r²SCAN predicts that h-HfRuP has a density of 11.55 g/cm3, an energy relative to the most stable decomposition products of 14 meV per atom, a cohesive energy of the solid of 6.49 eV/atom and an electronic density of states at the Fermi level N(E_F) of 0.70 per eV per atom.
r²SCAN predicts that Co3PtN in Pm-3m, no. 221 has a density of 11.77 g/cm3, an energy relative to the most stable decomposition products of 58 meV per atom, a cohesive energy of the solid of 4.97 eV/atom and an electronic density of states at the Fermi level N(E_F) of 0.86 per eV per atom.
r2SCAN+rVV10 gives ZnMnGa4Se8 in P-4, no. 81 a density of 5.06 g/cm3, an energy relative to the most stable decomposition products of 1 meV per atom and a cohesive energy of the solid of 3.54 eV/atom.
r2SCAN+rVV10 gives LiAgPdI6 in P312 a density of 5.49 g/cm3, an energy relative to the most stable decomposition products of 28 meV per atom and a cohesive energy of the solid of 2.42 eV/atom.
r²SCAN predicts that CaAlRuO5 in C2/c, no. 15 has a density of 4.31 g/cm3, an energy relative to the most stable decomposition products of 9 meV per atom and a cohesive energy of the solid of 5.65 eV/atom.
r²SCAN gives PtHf2O6 in Pnnm, no. 58 a density of 8.39 g/cm3, an energy relative to the most stable decomposition products of 164 meV per atom and a cohesive energy of the solid of 6.52 eV/atom.
r²SCAN predicts that CsLu2F7 in Cmmm has a density of 6.07 g/cm3, an energy relative to the most stable decomposition products of -2 meV per atom and a cohesive energy of the solid of 5.69 eV/atom.
GGA-PBE predicts that LaOsC in P4_2/mmc, no. 131 has a density of 9.92 g/cm3, an energy relative to the most stable decomposition products of 189 meV per atom, a cohesive energy of the solid of 6.87 eV/atom and an electronic density of states at the Fermi level N(E_F) of 0.64 per eV per atom.
r2SCAN+rVV10 predicts that Au2IBr in P4_2cm, no. 101 has a density of 8.44 g/cm3, an energy relative to the most stable decomposition products of 5 meV per atom and a cohesive energy of the solid of 2.71 eV/atom.
r2SCAN+rVV10 predicts that (Se2S6)(I2) in Cm, no. 8 has a density of 3.07 g/cm3, an energy relative to the most stable decomposition products of 47 meV per atom and a cohesive energy of the solid of 2.63 eV/atom.
r²SCAN gives CsN3 in C2/m, no. 12 a density of 3.41 g/cm3, an energy relative to the most stable decomposition products of 12 meV per atom and a cohesive energy of the solid of 3.94 eV/atom. As measured, CsN3 (I4/mcm) has a density of 3.5 g/cm³ (approximate).
r²SCAN predicts that LiThFeH5 in C222_1, no. 20 has a density of 6.40 g/cm3, an energy relative to the most stable decomposition products of 53 meV per atom and a cohesive energy of the solid of 3.39 eV/atom.